CaCdPH (space group P63mc), +2% biaxial strain in the (0001) plane
functional: LDA
average electron effective mass: 0.16 m0

Na3CrF6 (space group P-31c)
functional: PBEsol
remark: doubtful
average electron effective mass: 7.90 m0

FrRbNaSb (space group P-3m1)
functional: PBEsol
remark: doubtful: the gap is so narrow that the bands may be inverted
average electron effective mass: 0.10 m0

InSbSSe2 (space group P3m1), +1% uniaxial strain along [11-20], other dimensions held
functional: LDA
average electron effective mass: 0.19 m0

Cs2HfBr5I (space group I4mm), +2% biaxial strain in the (110) plane, other dimensions held
functional: LAK
remark: doubtful
average electron effective mass: 1.66 m0

SrMgS2 (space group Pmmn)
functional: r2SCAN
average electron effective mass: 0.48 m0

monoclinic ZnWO4, at 5 GPa
functional: r2SCAN
average electron effective mass: 1.45 m0

Bi4S3Te3 (space group Cm), +3% biaxial strain in the (0001) plane
functional: r2SCAN+D4
average electron effective mass: 0.28 m0